α-cristobalite SiO2(101) surface with 2.4 OSi(CH3)3 and 2.4 OH groups per nm², N atom (in a molecule with no bond to the surface; bonded to N and C) of intact adsorbed benzotriazole, 0.61 nm⁻² coverage
functional: r²SCAN ΔSCF on r²SCAN+rVV10 geometries
remark: not checked against measurements; one of several forms of this termination
core-level N 1s binding-energy shift (relative to N bonded to N and C in gaseous benzotriazole): -0.64 eV
initial-state part of the N 1s shift (relative to N bonded to N and C in gaseous benzotriazole): 0.29 eV
final-state (screening) part of the N 1s shift (relative to N bonded to N and C in gaseous benzotriazole): -0.93 eV